DFT results

When the etch step (*O)2SiF2 + HF(g) + HF(g) → (*O)SiF3 + *OH + HF(g) (HF breaking the Si-O back bond, with a second HF as the proton's relay) on amorphous SiO₂ with a surface F coverage of 4.1 nm⁻² (cleavage of the 1.61 Å bond of the Si initially coordinated by F at 1.56 and 1.58 Å and O at 1.60 and 1.61 Å, cell area 1.45 nm²) is calculated with HSE06-D3(BJ)//r²SCAN+rVV10 with a CCSD(T) cluster correction (remark: r2SCAN+rVV10 missed its lab check on barriers; a lower adsorbed state, with the proton already passed, may exist; one patch of a glass that a learned potential made; one site of one small amorphous model; the surface is metastable, as it has a lower form), the E(TS) − E(adsorbed reactants) is 0.95 eV and the overall activation energy (maximum energy rise from any state to any later state, desorption included) is 0.95 eV.
When an unsupported 6-cation-layer ZrO₂ (001) slab cleaved from the tetragonal P42/nmc phase (indexed with a = 3.6 Å, b = 3.6 Å, c = 5.2 Å, O adatoms in a peroxo configuration, 2 per 26 Å² cell on each face) is calculated with r²SCAN+rVV10 (remark: not checked against measurements; the k-mesh can miss a band edge), the IP (average of both sides) is 6.66 eV, the electron affinity χ (two-surface average) is 3.66 eV and the computed energy gap (counting any surface states) is 3.00 eV.
We ran CCSD(T)//PBE0-D3(BJ) on the gas-phase reaction [Cu(OAc)]2 → 2 Cu(OAc) (remark: not checked against measurements) and found that its dissociation enthalpy at 298 K is 383.8 kJ/mol.
We ran r²SCAN on a Zn atom (bonded to 4 O; to 3 O without the defect; 3.06 Å from the defect) at an O vacancy (charge 0; the missing O was bonded to 3 In and 1 Ga; nearest metals Ga at 1.7 Å, In at 2.2 Å, In at 2.5 Å, In at 2.6 Å and Zn at 3.1 Å) in amorphous indium gallium zinc oxide with an atomic ratio of In:Ga:Zn = 1:3:2 (remark: not checked against measurements; a learned potential made the glass; with the core hole its sign may differ) and found that its Zn 1s binding energy shift without final-state effects, relative to the Zn average in the defect-free film is 0.35 eV and its defect-induced initial-state shift in the Zn 1s binding energy of the same atom is -0.24 eV.
When gaseous AlCl2(OCH2CF3) (name: dichloro(2,2,2-trifluoroethoxo)aluminium) is calculated with ωB97X-D3(BJ), the Al–Cl distance (center to ligand) is 2.085 Å, the r(Al-O) is 1.722 Å, the chlorine–aluminum–chlorine angle is 120 °, the smallest Cl–Al–O bond angle is 118 ° and the ∠(Cl–Al–O)_max is 119 °.
We ran LAK on r²SCAN geometries on an O atom (neighbours Zn at 1.97 Å (which has 4 O), In at 2.15 Å (4 O), In at 2.23 Å (6 O), Ga at 2.28 Å (5 O); 2.28 Å from the defect) at an O vacancy (charge +1; the missing O was bonded to 1 In and 2 Zn; nearest metals Zn at 1.8 Å, In at 1.8 Å, Zn at 1.9 Å, Ga at 3.5 Å and Ga at 3.7 Å) in amorphous In-Ga-Zn oxide (In:Ga:Zn = 1:2:1) (remark: a learned potential made the glass; this form is never the stable one in HSE06) and found that its s-like net spin within the atom's PAW radius is 0.010 electrons and its p-electron spin moment of the atom within its PAW sphere is 0.086 electrons.
When an O atom (bonded to 2 Ga and 1 Zn at 1.87 to 1.97 Å) in underdense amorphous InGaZnO₄ of density 5.24 g/cm³ (sample 1, generated by quenching, no defect introduced) is calculated with HSE06 on r²SCAN geometries (remark: such values missed their lab check; a learned potential made the glass), the C_Q (e²qQ/h) of ¹⁷O is 4.08 MHz.
When a surface Al atom (bonded to 3 O, and to N of the adsorbate; 0.3 Å above the adsorbate-free surface's top heavy atom; one of 2 alike) beside intact adsorbed SiMe2(NMe2)2 on bare (0001) surface of α-Al₂O₃ (at a coverage of 0.73/nm²) is calculated with HSE06 ΔSCF on r²SCAN+rVV10 geometries (remark: its lab check passed, but had no case like this; at best metastable, as a reacted form is lower), the Al 2p3/2 binding energy shift relative to the substrate peak is -0.34 eV.
We ran HSE06 on r²SCAN geometries on an O atom (bonded to 4 In; 2.60 Å from the defect) at interstitial H (charge -1; as H on metal; nearest metals In at 1.8 Å, In at 1.9 Å, In at 3.2 Å, In at 3.3 Å and In at 3.4 Å) in amorphous In₂O₃ (remark: such values missed their lab check; a learned potential made the glass; usually not the lowest form at this charge; includes a lasting rearrangement of the glass; the sign means little, as η is near 1) and found that its C_Q (e²qQ/h) of ¹⁷O is 1.46 MHz.
We ran r²SCAN ΔSCF on Si-site As neighboring C-site O in 4H-SiC (4H polytype, charge +1, on the C site with 4 Si at 1.88 to 1.90 Å and the Si site with 4 C at 1.88 to 1.89 Å, atom: C with 3 Si at 1.85 to 1.90 Å and 1 As at 1.97 Å, 2.0 Å from the defect) (remark: such values missed their lab check) and found that its C 1s core-level shift relative to the same site in the perfect crystal is 0.59 eV, its C 1s BE shift referenced to the mean over C sites in the pristine host is 0.56 eV, its C 1s initial-state CLS vs. the equivalent site in defect-free bulk is 0.78 eV and its core-hole screening component of the carbon 1s XPS chemical shift vs. the same crystallographic site in the defect-free crystal is -0.19 eV.
When the recoil ejection of O from the surface of initially bare TiN(100), then modified (N replaced by O: 5.6 per nm²) (O atom 0.16 Å below the topmost atom, with 5 O-Ti bonds to the surface, 9.549 eV recoil along the outward surface normal, 0.71 nm² cell, 0 K, single trajectory) is calculated with r²SCAN molecular dynamics, the site-projected magnetic moment of the O (atomic spheres) at 5.07 fs is 0.00 μB, the site-projected magnetic moment of the O (atomic spheres) at 10.37 fs is 0.00 μB, the site-projected magnetic moment of the O (atomic spheres) at 15.19 fs is 0.00 μB, the site-projected magnetic moment of the O (atomic spheres) at 21.84 fs is 0.00 μB, the site-projected magnetic moment of the O (atomic spheres) at 29.98 fs is 0.80 μB and the site-projected magnetic moment of the O (atomic spheres) at 38.12 fs is 0.96 μB.
We ran r²SCAN+rVV10 on the anatase polymorph of TiO₂ with 2 Sc and 1 W incorporated substitutionally at Ti sites for every 16 formula units (energetically most favorable arrangement found, stress-free cell (P4̄m2)) (remark: not checked against measurements; functionals give different space groups) and found that its VBM O fraction is 0.97 and its CBM Ti fraction is 0.97.
When an In atom (bonded to 5 O; to 6 O without the defect; 2.44 Å from the defect) at an O vacancy holding one H (charge +1; as H on metal; the missing O was bonded to 2 In and 1 Ga; nearest metals Ga at 1.9 Å, In at 2.2 Å, In at 2.4 Å, Ga at 3.0 Å and Ga at 3.4 Å) in amorphous In-Ga-O with In:Ga = 1:2 is calculated with r²SCAN (remark: such values missed their lab check, which had only other elements; a learned potential made the glass), the C_Q (e²qQ/h) of ¹¹⁵In is -115 MHz and the quadrupole asymmetry parameter η is 0.12.
When the gas-phase dissociation Mn(iPr-amd) → Mn + iPr-amd (iPr-amd: N,N'-diisopropylacetamidinato) is calculated with PBE0-D3(BJ)//ωB97X-D3(BJ) (remark: not checked against measurements), the BDE(0 K) is 2.92 eV.
We ran HSE06 on r²SCAN+rVV10 geometries on tetragonal (P42/nmc) ZrO₂ doped with 9.38 at.% Ge (cation basis) (zero stress, one Zr₂₉Ge₃O₆₄ special quasirandom structure (SQS)) (remark: the same calculation in r2SCAN+rVV10 missed its lab check; the polar phase is strongly distorted) and found that its ΔE relative to the polar Pca2_1 phase is -29.7 meV per formula unit.
When an inhibitor layer of acetylacetone (enol) (bound by Hacac → C5H7O2* + ½ H2) on bare Pt(111) slab (grafting density 0.6 molecules/nm², 1.67 nm² simulation cell) is calculated with r²SCAN+rVV10 (remark: the first product reacted further), the workfunction is 5.13 eV.
When the reaction Hf(NO3)4 → HfN4O12* (with its ring open) at a full inhibitor layer of acetic acid (bound by AcOH → C2H3O2* + ½ H2; 7.4 per nm²), less one molecule per cell, on bare W(110) slab (1.48 nm² supercell) is calculated with r²SCAN+rVV10 (remark: not checked against measurements; the inhibitors move aside, over an unknown barrier), the reaction energy with the products still adsorbed, referenced to the separated reactants is -2.59 eV.
We ran ωB97M-V/SMD//B3LYP-D4 on the first transition state in the aqueous cleavage of the Hf-O bond of Hf(OH)3-OHf(OH)3 (a cluster model of HfO2) by HO2⁻ (keeping its O-O bond) (3 further explicit waters, etchant at 1 mol/L, a path on which the metal first binds the new group; at this point: Hf-O forms) and found that its Hf-O WBO (bond to leaving group) is 0.49, its IAO charge on the central Hf atom is 1.78 e, its partial charge on the leaving oxygen from intrinsic atomic orbital analysis is -0.82 e and its Wiberg bond order of the Hf–O bond being formed is 0.03.
When cluster of 4 Au atoms on Al(111) (energetically best mounded or standing shape) is calculated with r²SCAN+rVV10, the min. d(Au–Au), intracluster is 2.66 Å, the d_min to surface Al is 2.49 Å, the net spin magnetisation of the cluster by Hirshfeld partitioning is 0.0 μB and the energy to detach the cluster from the support with its shape held frozen (positive if bound) is 9.09 eV.
We ran CCSD(T)//ωB97X-D3(BJ) on the gas-phase electron-impact dissociative ionization e + SO(OH)₂ → SO(OH)⁺ + OH + 2e (parent molecule: sulfurous acid) (remark: not checked against measurements) and found that its thermochemical threshold E_th(0 K) is 11.88 eV.
We ran RPBE on a regular Zn-O bond near the interface of amorphous SiO2 on amorphous InGaZnO4 (0.6 Å into the amorphous SiO2 from interface 1, total charge 0, reaction: Zn-O + H2 → Zn-H + H-O) (remark: one path at one site in one model; not checked against measurements) and found that its energy of the initial state with respect to the neutral site plus free H₂ is 0.09 eV, its apparent activation energy relative to the separated neutral site and gas-phase H₂ is 2.71 eV and its energy change from the isolated neutral site and gaseous H₂ to the final state is 2.49 eV.
We ran harmonic transition-state theory on rev-vdW-DF2 on the elementary step *Al(acac)Cl₂ → *AlCl₂ + *acac on IrAl(110) (Al/Ir-terminated) (acac: acetylacetonate) (remark: this method missed its lab check on barriers) and found that its log10(k_1/s⁻¹), forward step, T = 200 °C is 4.5, its log10(k_1/s⁻¹), forward step, T = 300 °C is 6.3, its log10(k_1/s⁻¹), forward step, T = 400 °C is 7.6, its log10 of the backward rate constant in site⁻¹ s⁻¹ at 300 °C and unit coverages is 8.9 and its log10 of the fraction of gas-phase collisions with the surface that lead to reaction at 300 °C is 0.0.
We ran optB88-vdW//rev-vdW-DF2 on the reaction Al(N(CH3)2)2F* → Al(N(CH3)2)2* + F* on Al/Co-terminated CoAl(110) (remark: the same calculation in rev-vdW-DF2 missed its lab check) and found that its activation barrier relative to the adsorbed reactant is 1.02 eV and its E_TS relative to the gas-phase reactant is -1.69 eV.
When *SiH₄ → *SiH₃ + *H over Ru(101̄1) is calculated with r²SCAN+rVV10//rev-vdW-DF2 (remark: the same calculation in rev-vdW-DF2 missed its lab check; a stray imaginary mode, so a lower structure may lie near; it probably has a faster way to split; no saddle was found on the path; further bonds break past the saddle), the E_max(proposed path) − E(adsorbed reactant) is 0.00 eV and the energy of the highest point on the proposed path relative to the gas-phase reactant is -2.57 eV.